Task: estimate the HSE06+D3(BJ) result for a sheet of Mo3S2Se4 (space group Cm) (2 layers).
Answer: calculated smallest direct gap 1.609 eV and hole mass (harmonic mean over directions) 1.096 m_e

Q: What does r²SCAN+SOC give for Ag7Cu2 (space group C2/m)?
A: The density of states within about 0.4 eV of the Fermi level is 0.258 states/eV per atom.

Task: estimate the HISS result for a (010)-oriented surface of Ag2GeS2Te (space group Imm2) (5.9 Å film).
Answer: calculated smallest direct gap 1.612 eV

Task: estimate the DFT-r2SCAN result for Fe6CoPd3Ni2 (space group P4mm).
Answer: elastic constant C13 149.5 GPa, elastic constant C33 261.4 GPa, elastic constant C44 96.50 GPa, largest spin moment on one atom 3.248 μB and Poisson's ratio (Hill average) 0.318

Q: What does DFT-HSE06 give for a substitutional In impurity at the Mg site (In_Mg) in MgCdZn2Se4 (space group Pmm2) (1 in 4)?
A: The substitution energy is 2.67 eV.

Task: estimate the DFT-PBEsol result for Mg4La2NiAu (space group Amm2).
Answer: density of states within about 0.4 eV of the Fermi level 0.624 states/eV per atom

Task: estimate the DFT-r2SCAN result for orthorhombic AgCNS.
Answer: hole mass (harmonic mean over directions) 0.976 m_e

Q: What does DFT-HSE06 give for a neutral Th vacancy in Th3Sb4 (space group I-43d) (28-atom cell, Sb-rich) (remark: doubtful: it includes the strain energy of another functional's geometry)?
A: The formation energy is 2.41 eV.

Q: What does DFT-r2SCAN give for Mo4Pd3Pt5 (space group C2)?
A: The density is 15.44 g/cm³, the mean distance to the nearest neighbour is 2.724 Å, the lattice constant a is 9.178 Å, the lattice constant b is 8.284 Å, the lattice constant c is 4.815 Å and the β of the conventional cell is 99.54 °.

Q: What does PET-OMat-S (machine-learned potential) give for a neutral Nb-on-Y antisite in YNbSn (space group P4/nmm) (24-atom cell, from the pure elements)?
A: The formation energy is 1.74 eV.

Task: estimate the BEEF-vdW result for the (100) surface of ZrTa2N (space group P4/nmm) (4.9 Å film) (remark: doubtful: it includes the strain energy of another functional's geometry).
Answer: surface energy 2.55 J/m²

Task: estimate the LDA+U result for a substitutional Sc impurity at the Fe site (Sc_Fe) in rhombohedral bismuth ferrite (space group R3c) (1 in 8).
Answer: calculated widest gap near the Fermi level 2.075 eV and calculated gap between filled and empty levels 2.075 eV